Simulation summary

With r2SCAN+rVV10, we obtain for H2 adsorbed on bare Al(111) (coverage 0.91 per nm², intact) a shortest nonbonded distance from adsorbate H to surface Al of 3.66 Å and a largest change in H-H bond length on adsorption of 0.003 Å.
With optB86b-vdW, we obtain for a bilayer of WSiGeN4 (N-Si-N-W-N-Ge-N from the bottom) on WSiGeN4 (N-Ge-N-W-N-Si-N from the bottom) sliding from AbBcBbA BaAcAaB to AbBcBbA CbBaBbC stacking (stacking sequence read from the bottom up, capital letters denote anions) (remark: not checked against measurements; this method probably binds layers somewhat too strongly) an interlayer binding energy (in AbBcBbA BaAcAaB stacking) of 30.75 meV/Å², a sliding barrier (out of AbBcBbA BaAcAaB stacking) of 49.45 meV per unit cell, a sliding barrier per area (out of AbBcBbA BaAcAaB stacking) of 6.528 meV/Å² and a sliding barrier (out of AbBcBbA CbBaBbC stacking) of 0.51 meV per unit cell.
Calculations on Ni(iPr-dad)2 adsorbed on Ni/Si-terminated NiSi(111) precovered with 3.9 CH3 per nm² (1.54 nm² cell, iPr-dad: 1,4-diisopropyl-1,4-diazabutadiene) with r2SCAN+rVV10//rev-vdW-DF2 (remark: the same calculation in rev-vdW-DF2 missed its lab check on clean surfaces) yield an adsorption energy (negative if bound) of -0.94 eV.
Calculations on a phosphorus interstitial defect (P_i) in diamond-cubic Ge (q = -1) with DFT-HSE06 (remark: rough, as its electronic state depends on the k-points; rough, as an atom is too loosely held to be harmonic) yield a stretching force constant between P and Ge (the 2 nearest Ge) of 12.2 eV/Å², a stretching force constant between P and Ge (the 3rd to 4th nearest Ge) of 1.5 eV/Å² and a stretching force constant between P and Ge (the 5th to 6th nearest Ge) of 0.7 eV/Å².
Calculations on the magnesium–hydrogen complex (Mg_Ti–H_i) in rutile TiO2 (charge -1, atom: O with 1 H at 0.98 Å, 1 Mg at 2.07 Å and 2 Ti at 2.09 Å, 1.0 Å from the defect) with PBEsol ΔSCF on r2SCAN geometries (remark: such values missed their lab check) yield a core-level O 1s binding-energy shift (relative to the perfect crystal) of 1.38 eV.
With HSE06 on r2SCAN geometries, we obtain for an O atom (bonded to 2 In and 1 Zn; to 3 In without the defect; 1.66 Å from the defect) at interstitial H (charge -1; as a hydroxyl; nearest metals Zn at 2.2 Å, In at 2.4 Å, In at 2.6 Å, In at 2.8 Å and Ga at 3.3 Å) in amorphous multicomponent oxide with In, Ga and Zn cations in a mole ratio of 2:3:1 (remark: such values missed their lab check; a learned potential made the glass; metals trap two of the electrons, and in HSE06 such forms are almost never as stable as charge +1) a quadrupole coupling C_Q of ¹⁷O of 4.53 MHz.
Calculations on the lanthanum–copper complex (La_Hf–Cu_i) in baddeleyite-type HfO2 (μ_tot(q = -1) = 1 μB, μ_tot(q = -2) = 0 μB) with DFT-HSE06 (remark: one charge is never the lowest (negative U); such energies were too low in their lab check) yield a vertical photoionization energy (electron release from charge -2) of 1.90 eV.
With DFT-r2SCAN, we obtain for Al on La's site next to Hf on La's site in hexagonal La2O3 (P-3m1) (charge -1, C1 symmetry, local vibrational mode: the 3rd highest of 4 found about its light atoms, mostly of atoms other than the defect's Al) (remark: its lab check passed, but had no case like this) a harmonic wavenumber of 661 cm-1.
Calculations on CH2CHCHCH(a) → CH2CHCCH(a) + H(a) on the Ir(100) facet with optB88-vdW//rev-vdW-DF2 (remark: the same calculation in rev-vdW-DF2 missed its lab check) yield an activation barrier from the adsorbed reactant of 0.46 eV.
With HSE06 ΔSCF on r2SCAN+rVV10 geometries, we obtain for an F atom (bonded to C; one of 6 alike) of intact adsorbed hexafluoroacetylacetone (enol) on clean β-Si3N4(0001) surface (at a coverage of 0.67/nm²) (remark: not checked against measurements; the surface is metastable, as it has a lower form; at best metastable, as a reacted form is lower) a core-level F 1s binding-energy shift (relative to F bonded to C in gaseous Hhfac, a mean over 6 such atoms) of -1.03 eV.
Calculations on a primary Al recoil in AlN (P6_3mc, no. 186) (wurtzite-type, 192-atom supercell at 0 K, one trajectory, recoil atom 4-fold coordinated by N, launched with 88.7 eV along [-0.73 1 -0.27 -0.28], 43° from head-on with a bonding partner, N atom 3.5 Å along the launch line and 1.0 Å off it) with RPBE on r2SCAN geometries (remark: not checked against measurements) yield an energy stored in the relaxed damage of 7.40 eV.
Calculations on gaseous Ir(NMe2) (name: (dimethylamido)iridium) with G0W0@ωB97X-D3(BJ)//ωB97X-D3(BJ) (remark: not checked against measurements) yield a binding energy of occupied level 1 (counted from the highest, with levels of like energy grouped) of 7.2 eV, a binding energy of occupied level 2 (counted from the highest, with levels of like energy grouped) of 7.5 eV, a binding energy of occupied level 3 (counted from the highest, with levels of like energy grouped) of 7.9 eV, a binding energy of occupied level 4 (counted from the highest, with levels of like energy grouped) of 8.1 eV, a binding energy of occupied level 5 (counted from the highest, with levels of like energy grouped) of 8.7 eV and a binding energy of occupied level 6 (counted from the highest, with levels of like energy grouped) of 8.9 eV.
With HSE06 on r2SCAN geometries, we obtain for an In atom (bonded to 5 O; 3.62 Å from the defect) at an O vacancy holding one H (charge +1; as H on metal; the missing O was bonded to 3 In and 1 Ga; nearest metals Ga at 1.9 Å, In at 2.1 Å, In at 2.3 Å, In at 2.7 Å and In at 3.6 Å) in In-Ga-O in the amorphous phase (In:Ga at. ratio 1:2) (remark: such values missed their lab check, which had only other elements; a learned potential made the glass) a quadrupole coupling C_Q of ¹¹⁵In of 206 MHz.
Calculations on an O atom (bonded to 1 In and 2 Ga; 3.35 Å from the defect) at an O vacancy (charge +2; the missing O was bonded to 1 In and 2 Ga; nearest metals Ga at 1.7 Å, Ga at 1.8 Å, In at 2.1 Å, Ga at 2.9 Å and Ga at 3.2 Å) in In-Ga-O in the amorphous phase (In:Ga at. ratio 1:1) with DFT-r2SCAN (remark: such values missed their lab check; a learned potential made the glass; includes a lasting rearrangement of the glass) yield a quadrupole coupling C_Q of ¹⁷O of 5.71 MHz and a field-gradient asymmetry η of 0.37.
Calculations on gaseous HNC (name: hydrogen isocyanide) with binary-encounter-Bethe (BEB) theory on G0W0 levels//ωB97X-D3(BJ) (remark: this method missed its lab check) yield a peak total electron-impact ionization cross section of 3.72 Å².
Calculations on vacancy-compensated, anion-doped Pca2₁ ZrO2 with N on 3.12% of anion sites and 1.56% of O sites empty ((001) film strained 0% biaxially, Zr32O61N2 model cell, polarization reversed uniformly by way of the tetragonal structure) with r2SCAN+rVV10 (remark: not checked against measurements) yield a switching barrier of 34.3 meV per formula unit, an energy of the reversed state relative to the start, with the dopants left in place of 12.3 meV per formula unit and a spontaneous polarization (half the charge switched along c) of 49.1 μC/cm².
Calculations on the reaction HCOOH* → HCO* + OH* on Ru(10-15) precovered with 1.2 dmbd per nm² (1.69 nm² cell, dmbd: 2,3-dimethylbutadiene) with harmonic transition-state theory on RPBE//rev-vdW-DF2 (remark: an adsorbed state may be short-lived) yield a log10 of the forward rate constant in s⁻¹ (200 °C) of 9.5, a log10 of the forward rate constant in s⁻¹ (300 °C) of 10.2 and a log10 of the forward rate constant in s⁻¹ (400 °C) of 10.6.
With r2SCAN+rVV10, we obtain for P42/nmc HfO2 with S replacing 1.56% of the anions (unstrained Hf32O63S supercell) (remark: the tetragonal cell is distorted, and is tetragonal only on average) a density of 10.336 g/cm³.
Calculations on the aqueous [WCl5(H2O)]⁰/⁻ redox couple with LC-ωPBE-D3(BJ)/SMD//B3LYP-D4 with no outer waters and a literature proton hydration energy (remark: the same calculation in ωB97M-V/SMD missed its lab check; the method's mean absolute error on like measurements is 0.44 V; a species may have a lower form) yield a standard reduction potential vs SHE of 1.12 V.
Calculations on Rh on Al's site in YAl3N4 (Cm) (an ordered alloy, on the 2a site with 4 N neighbours at a mean 1.95 Å) with DFT-HSE06 yield a distance from the Rh atom to its nearest neighbour, N (charge +2) of 1.79 Å, a displacement of the Rh atom from the lattice site (charge +2) of 0.57 Å, a distance from the Rh atom to its nearest neighbour, N (charge +1) of 1.89 Å, a displacement of the Rh atom from the lattice site (charge +1) of 0.12 Å, a distance from the Rh atom to its nearest neighbour, N (charge 0) of 1.96 Å and a displacement of the Rh atom from the lattice site (charge 0) of 0.19 Å.
With HSE06 on r2SCAN geometries, we obtain for a Ga atom (bonded to 4 O; 3.24 Å from the defect) at an O vacancy (charge 0; the missing O was bonded to 2 Ga and 1 Zn; nearest metals Ga at 1.7 Å, Ga at 1.7 Å, Zn at 2.8 Å, Ga at 3.2 Å and Ga at 3.3 Å) in amorphous multicomponent oxide with In, Ga and Zn cations in a mole ratio of 1:3:2 (remark: such values missed their lab check; a learned potential made the glass) a quadrupole coupling C_Q of ⁷¹Ga of 20.2 MHz.
Calculations on substitutional C on an O site near the amorphous Al2O3/amorphous InGaZnO4 interface (z = 6.3 Å into amorphous InGaZnO4, with z = 0 at interface 2) with HISS (remark: one site in one model; shallow levels aren't counted; includes a wider rearrangement of the stack; a lower state of another sort isn't counted) yield a stable charge across the gap of amorphous InGaZnO4 of 6 e.
Calculations on the manganese–vacancy complex (Mn_Ga–V_Ga) in hexagonal GaN (charge -2, spin 3/2, about Cs symmetry, nucleus: Mn with 4 N at 1.72 to 1.99 Å, part of the defect and with the most spin) with DFT-HSE06 (remark: may be spin-contaminated) yield a net spin on the atom (in its Voronoi cell) of 3.221 electrons, a net s spin on the atom (in its PAW sphere) of 0.021 electrons, a net p spin on the atom (in its PAW sphere) of 0.036 electrons and a net d spin on the atom (in its PAW sphere) of 3.097 electrons.
Calculations on He_i diffusion in TiSi2 (Cmcm, no. 63) (along [010], the slowest diffusion direction) with r2SCAN + harmonic transition-state theory (remark: not checked against measurements; the barrier within one plane is at rougher settings; most of the impurity would be trapped at vacancies, so a measured diffusivity would be lower; reaching this path from the most stable site may cost more) yield a log10 of the diffusivity in m²/s (100 °C) of -26.8, a log10 of the diffusivity in m²/s (400 °C) of -16.8, a log10 of the diffusivity in m²/s (800 °C) of -12.1, an activation energy of diffusion (Arrhenius slope at 400 °C) of 1.68 eV and a log10 of the diffusion prefactor D0 in m²/s (400 °C) of -4.2.
With optB88-vdW//rev-vdW-DF2, we obtain for H2 adsorbed on Si-terminated PtSi(011) (axes b < a < c) precovered with 5.1 H per nm² (1.58 nm² cell) (remark: the same calculation in rev-vdW-DF2 missed its lab check on clean surfaces; an adsorbed state may be short-lived) a change in adsorption energy from the clean surface (positive if weaker) of 0.00 eV.
With DFT-r2SCAN, we obtain for Rh_i in amorphous GeS2 (charge state +3, EF at midgap, averaged over the lowest-energy site of each cell) (remark: not checked against measurements; a learned potential made the glass; the guest binds to a flaw of the glass in some cells; charge or spin leaves the guest in some cells; an electronic state is unsure; the glass settled further in some cells) a solution energy (against bulk Rh) of 2.91 eV and a solution energy (against a free Rh atom) of -2.50 eV.
Calculations on the reaction H2S(g) → S(surface) + H2(g) on clean Au(100) surface after uptake of 8.9 S atoms/nm² (1.34 nm^2 surface supercell) with rev-vdW-DF2//r2SCAN+rVV10 (remark: r2SCAN+rVV10 missed its lab check; a rebuilt layer, which a real surface needn't reach) yield a mean reaction energy (from zero up to this coverage) of -0.23 eV.
With PBEsol ΔSCF on HSE06 geometries, we obtain for a C atom (bonded to 3 Si at 1.79 to 1.80 Å; 2.1 Å from the defect's centre; 3.6 Å into the 4H-SiC from the interface) at a Si vacancy (charge -2; spin moment 2 μB; 5.3 Å into the 4H-SiC from the interface) in a stack of SiO2 layer on the 4H-SiC(11-20) surface (remark: atoms' shifts narrowly missed their lab check; one small model of the interface; the mean of any spin-split line) a core-level C 1s binding-energy shift (relative to the mean line inside the 4H-SiC without the defect) of -2.33 eV.
Calculations on the reaction Ca-O + HF → Ca-F + H-O of one molecule with one Ca-O bond in amorphous phase of CaMgSi2O6 (one representative 2.43 Å Ca–O bond, attacked Ca bonded to 7 O, leaving O bonded to 1 Si and 3 Ca at 105°, 110° and 117° to the bond, product state) with r2SCAN+rVV10 (remark: a learned potential made the glass; other bonds change too) yield a distance from the attacked Ca to the leaving O of 3.14 Å, a distance from the attacked Ca to the molecule's F of 2.27 Å, a distance from the molecule's F to the transferred H of 1.33 Å and a distance from the leaving O to the transferred H of 1.03 Å.
Calculations on a wurtzite Zn0.67Mg0.33O(0001) capacitor with N-terminated MoN(0001) electrodes under short-circuit boundary conditions (MoN of NiAs structure type constrained to the film's in-plane cell, ordered alloy 8 cationic layers thick with minority cations along zigzag chains, one domain, sharp interfaces) with LDA on r2SCAN+rVV10 geometries (remark: the same calculation in r2SCAN+rVV10 missed its lab check; an electrode reconstructed; carriers spilled into the film in r2SCAN+rVV10, so barriers and fields reflect a pinned band edge, not the interface; includes any change in the interface's bonding) yield a change in the electron barrier on polarization switching (pointing away from the electrode minus toward it) of 0.54 eV.
With PBEsol on rescaled r2SCAN geometries, we obtain for a free-standing (10-10) slab, 2.99 nm thick, of Pt2Al3 (P-3m1, no. 164) (conduction along [1-210] at 300 K, 25 layers of atoms, each face ending in aluminum) (remark: not checked against measurements) a ballistic conductance per width (Fermi level shifted by -0.2 eV) of 18.4 G₀/nm, a ballistic conductance per width (Fermi level shifted by -0.1 eV) of 16.8 G₀/nm, a ballistic conductance per width (Fermi level shifted by +0.1 eV) of 15.7 G₀/nm and a ballistic conductance per width (Fermi level shifted by +0.2 eV) of 15.2 G₀/nm.
Calculations on the reaction Mg-O + NH3 → Mg-NH2 + H-O of one molecule with one Mg-O bond in amorphous phase of MgSiO3 (at a representative 2.19 Å Mg–O bond, with the attacked Mg coordinated by 6 O, and the leaving O by 1 Si and 3 Mg at 90°, 90° and 99° to that bond) with rev-vdW-DF2 on r2SCAN+rVV10 geometries (remark: not checked against measurements; a learned potential made the glass; other bonds change too; the search is unsure in glasses with a metal) yield an energy of the molecule beside the bond before it reacts (relative to the free gas and the empty glass) of -0.73 eV.